compound	space group	system	theory	remark	result
WMo3Te8	Imm2, orthorhombic	-	rVV10	-	volume 26.6 Å³ per atom
MoN2	P63/mmc, hexagonal	-	HSE	-	calculated lowest direct band-gap energy E_dir 1.603 eV
TaTi2W3	Amm2	-	r²SCAN	-	volume 16.4 Å³ per atom
TaCrN	P4/nmm	on the lattice of ZrCrN	HISS	-	near-Fermi-level density of states (DOS, window half-width ≈ 0.2 eV) 0.312 states/eV per atom
RbK2InCl4	P2/m, monoclinic	-	LDA	doubtful: it includes the strain energy of another functional's geometry	formation enthalpy -1.78 eV atom⁻¹
ZrRuAl	Cmcm, orthorhombic	-	r2SCAN+SOC	-	near-Fermi-level density of states (DOS, window half-width ≈ 0.2 eV) 0.536 states/eV per atom
CoCuIn2	Imm2	-	r²SCAN	doubtful; without LO-TO splitting	maximum zone-center phonon frequency (no LO-TO splitting) 254 cm^-1
Zr2Zn2GaSn	P-6m2, hexagonal	-	r²SCAN	-	formation enthalpy -0.42 eV atom⁻¹
Sr3PBr3	Pm-3m, cubic	-	HSE	-	volume 34.1 Å³ per atom
HfSiGe2O8	Cmm2	-	PET-MAD-S 1.6 (machine-learned potential)	-	modulus of rigidity (Hill average) 145.6 GPa; E_VRH 364.9 GPa; polycrystalline Poisson's ratio ν (Hill average) 0.253; polycrystalline longitudinal sound velocity 8.030 km/s; isotropic aggregate VS 4.615 km/s; Debye temperature ΘD from the average sound velocity 715.2 K
InGaAl4P6	P3m1, trigonal	under biaxial strain of -2% in the (0001) plane	LDA	-	calculated lowest direct band-gap energy E_dir 1.491 eV
antiferroelectric KCN	-	-	revPBE0	-	calculated lowest direct band-gap energy E_dir 8.091 eV